At the PBE0-D3(BJ)/SMD//B3LYP-D4 level, the aqueous cleavage of the Si-Ge bond of SiH2(GeH3)-GeH3 (a cluster model of SiGe) by HF (1 further explicit water, etchant at 1 mol/L, associative path) (remark: this method missed its lab check; the change with temperature is unreliable; ωB97M-V's barriers for Ge and SiGe are far above those from measured etch rates) shows a lg(k/s⁻¹) per bond from Eyring theory at 80 °C and c(etchant) = 1 mol/L of -8.8.
According to optB86b-vdW on r²SCAN geometries, Cu at the Ni position in trigonal Ni2Al3 (space group P-3m1, #164) (element-rich limits at μ_i = μ_i(pure element) or where a vacancy formation energy reaches zero, other compounds neglected) (remark: not checked against measurements) has a Cu impurity formation energy in the Ni-rich limit, referenced to bulk Cu of 0.84 eV and a Cu impurity formation energy in the Al-rich limit, referenced to bulk Cu of -0.70 eV.
According to PBEsol on r²SCAN geometries, the recoil ejection of O from the surface of fluorinated bixbyite In2O3(111), with 10.1 F per nm² (primary knock-on atom O, 2.36 Å deeper than the outermost atom, 4 O–In bonds to the slab, directed along the normal toward vacuum, 1.78 nm² cell, 0 K) (remark: not checked against measurements) has an energy required to fully detach neutral O without re-optimisation of any atomic positions of 6.89 eV.
According to r2SCAN, an In atom (bonded to 5 O and 1 H; to 6 O without the defect; 2.04 Å from the defect) at an O vacancy holding one H (charge +1; as H on metal; the missing O was bonded to 2 In and 2 Zn; nearest metals Zn at 1.7 Å, In at 2.2 Å, In at 2.5 Å, Zn at 2.7 Å and Ga at 3.2 Å) in amorphous mixed oxide of indium, gallium and zinc in the atomic proportions 1:1:2 (remark: such values missed their lab check, which had only other elements; a learned potential made the glass; the sign means little, as η is near 1) has a ¹¹⁵In nuclear quadrupole coupling constant (C_Q) of 210 MHz and a quadrupolar asymmetry parameter η_Q of 0.99.
According to LAK ΔSCF on r²SCAN geometries, an N atom (bonded to 5 Ti at 2.06 to 2.15 Å; 2.5 Å from the defect's centre; 2.1 Å into the electrode from the electrode's outer plane) at Al on Ti's site (0.4 Å outside the electrode's outer plane) in a stack of monoclinic HfO2(010) between TiN(001) electrodes (remark: atoms' shifts narrowly missed their lab check; one small model of the interface; the stack has a lower, rebuilt form) has a N 1s binding energy shift with respect to the same atom without the defect of -0.33 eV.
At the rev-vdW-DF2 level, CO-precovered Rh(111) (9.9 CO per nm²) with adsorbed O3 (in-plane cell area 1.01 nm²) (remark: it may split as it lands) shows a shortest O–Rh bond length between adsorbate and surface of 1.99 Å and a length of the longest O-O bond within the adsorbed species of 1.44 Å.
At the r²SCAN+rVV10 level, the band of the rock of CH3 bonded to C (mixed with the skeletal bend at N bonded to two C and Hf; Hf-N stretch of N bonded to two C and Hf; the 6th highest in wavenumber of 7 such; one mode per cell) at the reacting site after the step O-H* + Hf(NEt2)4 → O-Hf(NEt2)3* + HNEt2 on α-cristobalite SiO2(101) with a single-silanol density of 4.9 nm⁻² (in-plane cell area of 1.6 nm²) (remark: such values missed their lab check in r2SCAN+rVV10; the product may have lower forms) shows a harmonic frequency ω of 559 cm^-1 and a harmonic vibrational frequency upon H-to-D isotopic substitution of 489 cm^-1.
According to r²SCAN+rVV10, initially bare GaAs(110), after adsorbing 2.2 HBr per nm² (1.35 nm² cell) has a n_bb,broken per simulation cell of 0.